Computed values

formula & symmetry & case & functional & remark & result \\
\hline
cubic diamond (C) & - & interstitial F atom (F$_\text{i}$) & DD-RSH-CAM & a lower state may be missing; not converged with the cell's size; this method missed its lab check on levels & zero-phonon line for hole capture in charge state -1 5.17 eV; relaxation energy E$_{rel}$ (hole capture, initial charge -1) 0.26 eV; average phonon energy ⟨ħω⟩ for hole trapping at a defect of charge -1 135 meV; lower limit on the Huang–Rhys factor for hole capture by a center of charge -1 1.9; classical barrier for nonradiative hole capture in charge state -1 22.85 eV; vertical emission energy for radiative hole capture by the -1 state 4.91 eV \\
CuAu-I GaAlAs$_{2}$ & - & interstitial Ta atom (Ta$_\text{i}$), alloy with an ordered atomic arrangement & r2SCAN with HSE06 band edges & a lower state may be missing & zero-phonon line energy E$_{ZPL}$ for capture of an electron by the defect with charge +2 0.99 eV; d$_{FC}$ (electron capture, initial charge state +2) 0.16 eV; avg. phonon energy (e⁻ capture at q = +2) 26 meV; Huang–Rhys factor (lower bound) for electron capture in the +2 charge state 6.0; classical electron capture barrier for charge state +2 1.12 eV; PL FWHM (300 K, electron capture, initial charge +2) 0.22 eV \\
InAl$_{7}$N$_{8}$ (indium aluminum nitride) & Cm, no. 8 & substitutional W impurity at the Al site (W$_\text{Al}$), ordered compound, not a random alloy, Wyckoff site 4b, 4 × N at d$_{avg}$ = 1.90 Å & HSE06 & - & zero-phonon line energy E$_{ZPL}$ for capture of an electron by the defect with charge +2 2.34 eV; d$_{FC}$ (electron capture, initial charge state +2) 0.79 eV; avg. phonon energy (e⁻ capture at q = +2) 93 meV; Huang–Rhys factor (lower bound) for electron capture in the +2 charge state 8.5; classical electron capture barrier for charge state +2 0.76 eV; PL peak position for radiative electron capture by the +2 charge state 1.55 eV \\
tetragonal rutile SnO$_{2}$ & - & substitutional Li impurity at the Sn site (Li$_\text{Sn}$) & HSE06 & - & zero-phonon line for hole capture in charge state -2 1.54 eV; relaxation energy E$_{rel}$ (hole capture, initial charge -2) 0.86 eV; average phonon energy ⟨ħω⟩ for hole trapping at a defect of charge -2 37 meV; lower limit on the Huang–Rhys factor for hole capture by a center of charge -2 23.3; classical barrier for nonradiative hole capture in charge state -2 0.14 eV; vertical emission energy for radiative hole capture by the -2 state 0.68 eV \\
ZnInGaO$_{4}$ (zinc indium gallium oxide) & R3m, no. 160 & substitutional vanadium impurity at the In site & DD-RSH-CAM & this method missed its lab check on levels & zero-phonon line for hole capture in charge state 0 2.40 eV; relaxation energy E$_{rel}$ (hole capture, initial charge 0) 1.19 eV; average phonon energy ⟨ħω⟩ for hole trapping at a defect of charge 0 66 meV; lower limit on the Huang–Rhys factor for hole capture by a center of charge 0 18.1; classical barrier for nonradiative hole capture in charge state 0 0.31 eV; vertical emission energy for radiative hole capture by the 0 state 1.21 eV \\
zinc-blende AlAs & - & interstitial Zn atom (Zn$_\text{i}$) & r2SCAN with HSE06 band edges & a lower state may be missing & zero-phonon line for hole capture in charge state 0 1.24 eV; relaxation energy E$_{rel}$ (hole capture, initial charge 0) 0.16 eV; average phonon energy ⟨ħω⟩ for hole trapping at a defect of charge 0 38 meV; lower limit on the Huang–Rhys factor for hole capture by a center of charge 0 4.3; classical barrier for nonradiative hole capture in charge state 0 1.78 eV; emission bandwidth at 300 K for hole capture by a center of charge 0 0.23 eV \\
monoclinic ZrO$_{2}$ & P2$_{1}$/c, no. 14 & interstitial Cu atom (Cu$_\text{i}$) & HSE06 & a lower state may be missing; this method missed its lab check on levels & zero-phonon line energy E$_{ZPL}$ for capture of an electron by the defect with charge +2 2.76 eV; d$_{FC}$ (electron capture, initial charge state +2) 1.45 eV; avg. phonon energy (e⁻ capture at q = +2) 61 meV; classical electron capture barrier for charge state +2 0.30 eV; PL peak position for radiative electron capture by the +2 charge state 1.31 eV; PL FWHM (300 K, electron capture, initial charge +2) 0.77 eV \\
B$_{4}$C & Cm, no. 8 & interstitial Cu atom (Cu$_\text{i}$) & r2SCAN with HSE06 band edges & a lower state may be missing & zero-phonon line for hole capture in charge state -1 2.70 eV; relaxation energy E$_{rel}$ (hole capture, initial charge -1) 0.97 eV; emission bandwidth at 300 K for hole capture by a center of charge -1 0.60 eV \\
α-SnO & - & interstitial Ti atom (Ti$_\text{i}$) & DD-RSH-CAM & an unsure finite-size correction; a lower state may be missing; this method missed its lab check on levels & zero-phonon line for hole capture in charge state +1 0.33 eV \\
monoclinic As$_{2}$Se$_{3}$ & P2$_{1}$/c, no. 14 & substitutional Y impurity at the As site (Y$_\text{As}$), 4e Wyckoff site, 3 Se neighbours, mean distance 2.42 Å & r2SCAN+rVV10 with HSE06 band edges & - & zero-phonon line energy E$_{ZPL}$ for capture of an electron by the defect with charge +2 1.47 eV; d$_{FC}$ (electron capture, initial charge state +2) 0.79 eV; avg. phonon energy (e⁻ capture at q = +2) 9 meV; Huang–Rhys factor (lower bound) for electron capture in the +2 charge state 89.3; classical electron capture barrier for charge state +2 0.15 eV; PL FWHM (300 K, electron capture, initial charge +2) 0.48 eV \\
In$_{3}$AlAs$_{4}$ (indium aluminum arsenide) & P$\bar{4}$3m, no. 215 & interstitial W atom (W$_\text{i}$), alloy with an ordered atomic arrangement & DD-RSH-CAM & a lower state may be missing; this method missed its lab check on levels & zero-phonon line energy E$_{ZPL}$ for capture of an electron by the defect with charge +3 0.65 eV; d$_{FC}$ (electron capture, initial charge state +3) 0.30 eV; PL peak position for radiative electron capture by the +3 charge state 0.35 eV; PL FWHM (300 K, electron capture, initial charge +3) 0.29 eV \\
HfZrO$_{4}$ (hafnium zirconium oxide) & Cmmm, no. 65 & substitutional Au impurity at the Hf site (Au$_\text{Hf}$) & HSE06 & - & zero-phonon line for hole capture in charge state -2 2.77 eV; relaxation energy E$_{rel}$ (hole capture, initial charge -2) 1.31 eV; average phonon energy ⟨ħω⟩ for hole trapping at a defect of charge -2 68 meV; lower limit on the Huang–Rhys factor for hole capture by a center of charge -2 19.2; classical barrier for nonradiative hole capture in charge state -2 0.41 eV; vertical emission energy for radiative hole capture by the -2 state 1.46 eV \\
3C-SiC & F$\bar{4}$3m, no. 216 & substitutional Be impurity at the C site (Be$_\text{C}$) & HSE06 & a charge may not be stable & zero-phonon line for hole capture in charge state 0 1.23 eV; relaxation energy E$_{rel}$ (hole capture, initial charge 0) 0.43 eV; average phonon energy ⟨ħω⟩ for hole trapping at a defect of charge 0 78 meV; lower limit on the Huang–Rhys factor for hole capture by a center of charge 0 5.5; classical barrier for nonradiative hole capture in charge state 0 0.37 eV; vertical emission energy for radiative hole capture by the 0 state 0.80 eV \\
alpha-quartz SiO2 & P3221 & H on O's site & r2SCAN with HSE06 band edges & this method missed its lab check on levels & zero-phonon line for hole capture in charge state 0 4.92 eV; relaxation energy E$_{rel}$ (hole capture, initial charge 0) 1.66 eV; average phonon energy ⟨ħω⟩ for hole trapping at a defect of charge 0 102 meV; classical barrier for nonradiative hole capture in charge state 0 1.61 eV; emission bandwidth at 300 K for hole capture by a center of charge 0 0.99 eV \\
cubic BAs & F$\bar{4}$3m, no. 216 & interstitial Ni atom (Ni$_\text{i}$) & HSE06 & a lower state may be missing; this method missed its lab check on levels & zero-phonon line energy E$_{ZPL}$ for capture of an electron by the defect with charge +1 1.54 eV; d$_{FC}$ (electron capture, initial charge state +1) 0.10 eV; avg. phonon energy (e⁻ capture at q = +1) 52 meV; Huang–Rhys factor (lower bound) for electron capture in the +1 charge state 1.9; classical electron capture barrier for charge state +1 5.30 eV; PL peak position for radiative electron capture by the +1 charge state 1.44 eV \\
Al7BN8 & Cm & Mg on B's site, an ordered alloy & HSE06 & not checked against measurements & zero-phonon line energy E$_{ZPL}$ for capture of an electron by the defect with charge 0 4.68 eV; d$_{FC}$ (electron capture, initial charge state 0) 0.70 eV; avg. phonon energy (e⁻ capture at q = 0) 78 meV; Huang–Rhys factor (lower bound) for electron capture in the 0 charge state 8.9; classical electron capture barrier for charge state 0 5.69 eV; PL peak position for radiative electron capture by the 0 charge state 3.99 eV \\
diamond-cubic Ge & Fd-3m & H on Ge's site & HSE06 & an unsure finite-size correction; may be too deep; a charge may not be stable; this method missed its lab check on levels & zero-phonon line for hole capture in charge state -2 0.38 eV; relaxation energy E$_{rel}$ (hole capture, initial charge -2) 0.10 eV; average phonon energy ⟨ħω⟩ for hole trapping at a defect of charge -2 27 meV; lower limit on the Huang–Rhys factor for hole capture by a center of charge -2 3.6; classical barrier for nonradiative hole capture in charge state -2 0.21 eV; vertical emission energy for radiative hole capture by the -2 state 0.29 eV \\
h-BN & - & interstitial As atom (As$_\text{i}$) & HSE06 & a lower state may be missing; this method missed its lab check on levels & zero-phonon line for hole capture in charge state -1 3.19 eV; relaxation energy E$_{rel}$ (hole capture, initial charge -1) 0.71 eV; average phonon energy ⟨ħω⟩ for hole trapping at a defect of charge -1 99 meV; lower limit on the Huang–Rhys factor for hole capture by a center of charge -1 7.2; classical barrier for nonradiative hole capture in charge state -1 2.15 eV; vertical emission energy for radiative hole capture by the -1 state 2.47 eV \\
2H-WS$_{2}$ & P6$_{3}$/mmc, no. 194 & substitutional Cd impurity at the W site (Cd$_\text{W}$) & r2SCAN+rVV10 with HSE06 band edges & - & zero-phonon line for hole capture in charge state -2 1.09 eV; relaxation energy E$_{rel}$ (hole capture, initial charge -2) 0.04 eV; emission bandwidth at 300 K for hole capture by a center of charge -2 0.11 eV \\
alpha-Si$_{3}$N$_{4}$ & P31c, no. 159 & interstitial Ag atom (Ag$_\text{i}$) & DD-RSH-CAM & a lower state may be missing; a charge may not be stable; this method missed its lab check on levels & zero-phonon line for hole capture in charge state 0 5.70 eV; relaxation energy E$_{rel}$ (hole capture, initial charge 0) 0.80 eV; average phonon energy ⟨ħω⟩ for hole trapping at a defect of charge 0 76 meV; lower limit on the Huang–Rhys factor for hole capture by a center of charge 0 10.5; classical barrier for nonradiative hole capture in charge state 0 7.49 eV; vertical emission energy for radiative hole capture by the 0 state 4.90 eV \\
sphalerite ZnTe & - & substitutional Sb impurity at the Te site (Sb$_\text{Te}$) & HSE06 & not converged with the cell's size; not checked against measurements & zero-phonon line energy E$_{ZPL}$ for capture of an electron by the defect with charge 0 1.86 eV; d$_{FC}$ (electron capture, initial charge state 0) 0.21 eV; avg. phonon energy (e⁻ capture at q = 0) 22 meV; Huang–Rhys factor (lower bound) for electron capture in the 0 charge state 9.6; classical electron capture barrier for charge state 0 3.31 eV; PL peak position for radiative electron capture by the 0 charge state 1.66 eV \\
Si$_{2}$ON$_{2}$ & Cmc2$_{1}$, no. 36 & substitutional W impurity at the Si site (W$_\text{Si}$) & r2SCAN with HSE06 band edges & - & zero-phonon line energy E$_{ZPL}$ for capture of an electron by the defect with charge +1 3.51 eV; d$_{FC}$ (electron capture, initial charge state +1) 0.90 eV; avg. phonon energy (e⁻ capture at q = +1) 108 meV; Huang–Rhys factor (lower bound) for electron capture in the +1 charge state 8.3; classical electron capture barrier for charge state +1 1.88 eV; PL FWHM (300 K, electron capture, initial charge +1) 0.75 eV \\
fluorite CaF$_{2}$ & - & substitutional Zr impurity at the Ca site (Zr$_\text{Ca}$) & HSE06 & - & zero-phonon line for hole capture in charge state +1 6.21 eV; relaxation energy E$_{rel}$ (hole capture, initial charge +1) 1.71 eV; average phonon energy ⟨ħω⟩ for hole trapping at a defect of charge +1 55 meV; lower limit on the Huang–Rhys factor for hole capture by a center of charge +1 31.0; classical barrier for nonradiative hole capture in charge state +1 2.97 eV; vertical emission energy for radiative hole capture by the +1 state 4.50 eV \\
wurtzite ZnO & P63mc & vanadium (V, which isn't a vacancy) on Zn's site & HSE06 & this method missed its lab check on levels & zero-phonon line for hole capture in charge state +1 1.40 eV; relaxation energy E$_{rel}$ (hole capture, initial charge +1) 1.03 eV; average phonon energy ⟨ħω⟩ for hole trapping at a defect of charge +1 73 meV; lower limit on the Huang–Rhys factor for hole capture by a center of charge +1 14.2; classical barrier for nonradiative hole capture in charge state +1 0.03 eV \\